DFT results

crystal	space group	functional	remark	result
Sr2Au5Al	I4mm, tetragonal	r²SCAN	-	Fermi-level density of states g(EF) in the presence of SOC 0.42 per eV per atom
Zn3(PO4)2·H2O	P21/c, monoclinic	r2SCAN + spin-orbit coupling	-	electronic band gap at the r2SCAN+SOC level 4.13 eV
Nb2Fe3Ge	R-3m, rhombohedral	r²SCAN	-	NN Fe–Fe separation 2.43 Å; Fe–Ge nearest-neighbor distance 2.48 Å; Nb–Ge nearest-neighbor distance 2.85 Å
BeCN2	I-4m2, tetragonal	r²SCAN	-	electron effective mass in the ab plane 1.7 m_0; electron effective mass along the c axis 0.36 m_0
Sc6GaSn2	P-62m, hexagonal	r²SCAN	-	wavelength of the dip in reflectivity 410 nm; minimum reflectance of the dip 42 %
CrHfN	P4/nmm, tetragonal	r²SCAN	-	free-carrier plasma energy without interband screening 3.71 eV; lowest of the three principal unscreened plasma energies 1.11 eV; energy of the lowest plasmon mode 18.21 eV; solar absorptance of an opaque sample 50 %; T_lum (film thickness 10 nm) 27 %; spectral width of the indefinite-permittivity range 0.08 eV
Tl4AcNp3O12	C2/m, monoclinic	r2SCAN+U	-	net magnetization 0.00 Bohr magnetons per atom
AgAuF6	P312	r²SCAN	-	Au–F nearest-neighbor distance 1.95 Å; Ag–F nearest-neighbor distance 2.27 Å
SrLaFeRuO6	Pc, monoclinic	r2SCAN+U	-	number of 5d electrons per lanthanum atom in filled states 1.2; DOS-weighted average of E − E_VBM over occupied La 5d states -4.45 eV; number of 4f electrons per lanthanum atom in filled states 0.2; DOS-weighted average of E − E_VBM over occupied La 4f states -3.43 eV; number of 3d electrons per iron atom in filled states 5.7; DOS-weighted average of E − E_VBM over occupied Fe 3d states -6.83 eV
TiFe5	Cmmm, orthorhombic	r²SCAN	-	colour parameter L* 79; CIE a* 0.00; b* 2; CIELAB chroma C* 2
K2NaTlF6	Fm-3m, cubic	r²SCAN	-	stiffness matrix element C11 90.7 GPa; stiffness matrix element C12 20.1 GPa; stiffness matrix element C44 14.8 GPa
Zr2CoGe2	C2/m, monoclinic	r²SCAN	-	fractional change in magnetic moment per fractional change in volume 1.98; modulus of hydrostatic compression 146 GPa
CsPuAu2Sb2	P-3m1, trigonal	r2SCAN+rVV10	-	abs(m_spin) on Pu (SOC) 4.84 Bohr magnetons
Ag3RuF7	Cm, monoclinic	r²SCAN	-	cell volume per atom 13.8 Å³/atom
NdCuMgSe3	P21/m, monoclinic	HSE	4f levels left out	computed min. direct gap 1.48 eV
NiWO4	C2/m, monoclinic	r2SCAN+U	-	effective density of states in the valence band at 300 K 2.8e+20 cm^-3; E(VB) − E(VB−1) in the spin channel of the valence-band maximum 0.01 eV; absolute energy difference between the majority- and minority-spin VBMs 0.21 eV